Within r2SCAN + spin-orbit coupling, AcCuSbH (P3m1) is found to have an energy separation of the spin-split valence bands of 0.00 meV, a conduction-band spin splitting of 11 meV and a coefficient α of the linear-in-k spin splitting in the conduction band of 0.51 eV Å.